{"compound": "the reaction CH3CO* → CH3C* + O* on Mo(110)", "method": "harmonic transition-state theory on optB88-vdW//rev-vdW-DF2", "remark": "the same calculation in rev-vdW-DF2 missed its lab check on barriers", "log₁₀ of the forward rate constant kf (s⁻¹) at 200 °C": 11.1, "log₁₀ of the forward rate constant kf (s⁻¹) at 300 °C": 11.4, "log₁₀ of the forward rate constant kf (s⁻¹) at 400 °C": 11.7, "300 °C reverse rate constant per site at unit coverages, log10(k/s⁻¹)": -4.0}
{"compound": "Pt(CH3)(ads) → Pt(CH2)(ads) + H(ads) on Si-terminated PtSi(011) (axes b < a < c)", "method": "harmonic transition-state theory on RPBE//rev-vdW-DF2", "remark": "the barrier may be too low, as DFT didn't follow the whole path", "log₁₀ of the forward rate constant kf (s⁻¹) at 200 °C": 2.7, "log₁₀ of the forward rate constant kf (s⁻¹) at 300 °C": 4.3, "log₁₀ of the forward rate constant kf (s⁻¹) at 400 °C": 5.5, "300 °C reverse rate constant per site at unit coverages, log10(k/s⁻¹)": 8.4}
{"compound": "decomposition of adsorbed CCHC(O)CHCC to adsorbed CCHC(O)CHC and adsorbed atomic carbon on the Rh(211) surface", "method": "harmonic transition-state theory on optB88-vdW//rev-vdW-DF2", "remark": "the same calculation in rev-vdW-DF2 missed its lab check on barriers", "log₁₀ of the forward rate constant kf (s⁻¹) at 200 °C": 1.9, "log₁₀ of the forward rate constant kf (s⁻¹) at 300 °C": 3.9, "log₁₀ of the forward rate constant kf (s⁻¹) at 400 °C": 5.3, "300 °C reverse rate constant per site at unit coverages, log10(k/s⁻¹)": -0.7}
{"compound": "the reaction SiI3OCH(CH2N(CH3)2)(CH3)* → dmap* + SiI3* on Si-terminated NiSi2(111)", "system": "dmap: 1-dimethylamino-2-propoxide", "method": "harmonic transition-state theory on rev-vdW-DF2", "remark": "this method missed its lab check on barriers; only an estimate, as no saddle converged", "log₁₀ of the forward rate constant kf (s⁻¹) at 200 °C": 12.4, "log₁₀ of the forward rate constant kf (s⁻¹) at 300 °C": 12.5, "log₁₀ of the forward rate constant kf (s⁻¹) at 400 °C": 12.6, "300 °C reverse rate constant per site at unit coverages, log10(k/s⁻¹)": 3.0, "log10 γ at 300 °C, γ = reaction probability per gas-surface collision": 0.0}